Calculated properties

compound; symmetry; case; functional; remark; result
trigonal Ag₂BiPSr₂; No. 156; -; PET-MAD-S 1.6 (machine-learned potential); -; K0 45 GPa
UCo2Ni2Sn; Imm2; 1 + 1 superlattice; PBEsol; -; "volumetric mass density 12.03 g/cm^3; mean nearest-neighbor separation 2.543 Å; lattice parameter a 4.795 Å; b-axis lattice constant 4.946 Å; c-axis lattice parameter 6.893 Å; Co–neighbour distance averaged over the 6 closest atoms 2.448 Å"
tetragonal AsGa₄P₂Sb; No. 82; -; r2SCAN; -; effective mass of electrons 0.10 m₀
trigonal FeMnP₄W₂; No. 164; 1:1 superlattice; WC; doubtful: it includes the strain energy of another functional's geometry; E_f -0.54 eV/atom
rhombohedral Cd₃CoMg₂; No. 166; -; PBEsol+DMFT; -; "maximum dynamically screened moment of a d shell in the paramagnetic state 0.565 μB; maximum instantaneous local moment of a d shell 1.403 μB; quasiparticle mass enhancement 1/Z 1.689"
monoclinic LaO₈Ta₂Y; No. 8; 1:1 superlattice; r2SCAN; -; atomic volume 13.4 Å^3/atom
KRbBr2F2; Cmme; 2 + 2 superlattice; PBEsol; -; effective mass of electrons 1.03 m₀
tetragonal Ag₂HfTi; No. 99; 1:1 superlattice; PBEsol+DMFT; -; calculated band-gap energy 0.00 eV
hexagonal MoRuSi; No. 187; -; PBEsol; -; density of states within about 0.4 eV of the Fermi energy 0.470 states/eV per atom
monoclinic IrRhSi₂; No. 11; 1:1 superlattice; PBEsol+SOC; -; density of states within about 0.4 eV of the Fermi energy 0.347 states/eV per atom
Ni3GeTe2; -; sheet, two layers, turned 180°, Te over Te; r²SCAN+D3(BJ); -; WF 4.34 eV
Ru3AsP; P-3m1; 2 + 2 superlattice; PET-OMAD-S (machine-learned potential); -; "G_Hill 66.79 GPa; VRH Young's modulus 181.3 GPa; elastic stiffness constant C11 324.4 GPa; elastic stiffness constant C12 200.9 GPa; elastic stiffness constant C13 179.2 GPa; elastic stiffness constant C33 215.4 GPa"
trigonal Al₂AsIn₂N₃; No. 156; -; MACE-MPA-0 (machine-learned potential); -; atomic volume 16.0 Å^3/atom
orthorhombic HfRh₃Zr₂; No. 71; -; OFR2; doubtful: it includes the strain energy of another functional's geometry; E_f -0.86 eV/atom
tetragonal LiMg₂Y; No. 123; 1:1 superlattice; WC; -; calculated band-gap energy 0.00 eV
tetragonal As₂Cd; No. 98; -; OFR2; -; atomic volume 24.8 Å^3/atom